DFT results

Compound; Symmetry; System; Method; Remark; Result
amorphous In-Ga-Zn-O (In:Ga:Zn = 2:1:3); -; O atom (bonded to 1 Ga and 4 Zn at 1.85 to 2.41 Å), defect-free, quenched sample 4; HSE06 on r2SCAN geometries; "such values missed their lab check; a learned potential made the glass"; ¹⁷O quadrupolar coupling constant C_Q -1.62 MHz
c-elemental silicon; -; interstitial Si adjacent to substitutional Bi (Si_i–Bi_Si), charge 0, spin 1/2, about Cs symmetry, nucleus: Si with 4 Si at 2.33 to 2.37 Å, 5.27 Å from the atom with the most spin, mean of 2 alike; PBEsol on HSE06 geometries; the isotropic part lacks core polarization; "isotropic HFCC of ²⁹Si -22.7 MHz; b(²⁹Si) (A∥ = a + 2b) -1.20 MHz"
dissociation of adsorbed CH3CH(CH3)CH3 into CH3CH(CH2)CH3* and H* on Al-terminated NiAl(100); -; -; RPBE//rev-vdW-DF2; -; transition-state energy relative to the gas-phase reactant 1.37 eV
amorphous InGaZnO4 (cooled at 270 K/ps); -; "O vacancy holding one H (charge 0; as H on metal; the missing O was bonded to 2 In and 1 Ga; nearest metals In at 2.0 Å, In at 2.1 Å, Ga at 2.2 Å, Ga at 3.4 Å and In at 3.5 Å)"; DFT (r2SCAN); "not checked against measurements; a learned potential made the glass; the structure isn't a minimum in HSE06; this form is never the stable one in HSE06"; "standard deviation σ of the entire In, Ga and H hyperfine pattern in ESR 307.5 mT; overall ESR hyperfine broadening from In, Ga and H nuclei (standard deviation σ, single dominant nucleus excluded) 82.7 mT; spin-density participation ratio normalised to a cell of about 170 atoms 0.056"
clean β-Si3N4(0001) surface; -; band of the symmetric C-H stretch of CH3 bonded to N (one mode per cell) at the reacting site after the step SiMe3(NMe2) → SiMe3* + NMe2*, 1.5 nm² cell; rev-vdW-DF2; "not checked against measurements; the product may have lower forms"; integrated IR absorption intensity per cell, polarised along the surface normal 41 km/mol
sapphire (aluminium oxide); -; Ni interstitial (Ni_i), neutral, 1e20 defects/cm³, averaged over directions; PBEsol (partly with r2SCAN force constants) + T-matrix and Boltzmann transport; the same calculation in r2SCAN missed its lab check; "relative reduction in κph (300 K) 34 %; thermal resistivity increment ΔW (300 K) 14 m K/kW"
gas-phase reaction of Rh(C2H4)2(acac) with SiH2Cl2 to give Rh(SiH2Cl)(C2H4)2(acac)Cl; -; acac: acetylacetonate; ωB97X-D3(BJ); -; "activation entropy ΔS‡ at 298 K and 1 bar for the singlet pathway from isolated reactants -185.5 J/(mol K); zero-point vibrational energy contribution to the enthalpy of activation from separated reactants along the singlet path 5.1 kJ mol⁻¹"
the aqueous conversion of [Co(C5H7O2)(H2O)4]²⁺ (octahedral, singlet, ligand bound by 2 carbonyl O) to [Co(C5H7O2)(H2O)4]²⁺ (octahedral, quintet, ligand bound by 2 carbonyl O); -; ligand, in any protonation state: acetylacetonate; LC-ωPBE-D3(BJ)/SMD//B3LYP-D4 with no outer waters; not checked against measurements; ΔG⦵ at 25 °C -32.7 kJ mol⁻¹
Si dangling bond with N_3 back-bonding and an added H, near the Si3N4-on-GaN(1-100) interface; -; 4.5 Å into the amorphous Si3N4 from interface 1; hybrid DFT (HSE06); "one site in one model; a lower structure may be missing; not checked against measurements"; "H passivation (binding) energy vs. interstitial H at 4.6 Å depth in amorphous Si3N4, EF − EV = 0 in GaN, positive if bound -3.03 eV; hydrogen binding energy relative to the interstitial 4.6 Å inside amorphous Si3N4, with the Fermi level at the middle of the GaN band gap (positive if bound) -1.65 eV; hydrogen binding energy relative to the interstitial 4.6 Å inside amorphous Si3N4, with the Fermi level at the GaN conduction band minimum (positive if bound) 1.56 eV"
4H-SiC; P63mc; Ru on Si's site, 4H polytype, charge +1, spin 1/2, on the hexagonal site of Si, about C1 symmetry, nucleus: Si with 4 C at 1.88 to 1.90 Å, 3.12 Å from the atom with the most spin; hybrid DFT (HSE06); sensitive to the k-mesh; "Voronoi spin population of the atom 0.014 electrons; s-projected spin magnetization within the atom's PAW sphere 0.001 electrons; p-orbital spin population in the atom's PAW sphere 0.010 electrons; integrated d spin density inside the atomic PAW sphere 0.002 electrons"
Ba-site-substituted BaZrO3 in the perovskite structure (1 Zn per 8 f.u.); -; stress-free, space group P1, pseudocubic axes a ≤ b ≤ c; DFT (LDA); "the same calculation in r2SCAN+rVV10 missed its lab check; the cell is polar, so this may be a frozen ferroelectric's response"; "wavenumber of the soft transverse optical phonon polarised along a 228 cm⁻¹; soft-mode frequency along the b axis 196 cm⁻¹; soft-mode wavenumber along c 206 cm⁻¹; soft-mode fraction of the ionic dielectric constant along a 0.20; b-axis soft-mode contribution normalized to the b-axis ionic dielectric constant 0.17; ratio of the soft-mode dielectric strength to the ionic permittivity along c 0.12"
one Cs atom on free-standing monolayer 1H-WS2 with a vacancy of one W and three of its S neighbours (cut from the upper face); -; -; rev-vdW-DF2 on r2SCAN+rVV10 geometries; the same calculation in r2SCAN+rVV10 missed its lab check; "Eb at the lowest-energy site, relative to the free atom (positive = bound) 2.87 eV; transition-state energy relative to the isolated atom, for passage through the sheet 2.30 eV; energy at the most stable site relative to an adatom on the pristine sheet -1.49 eV; energy relative to an adatom on the pristine sheet at the transition state for passing through 3.68 eV"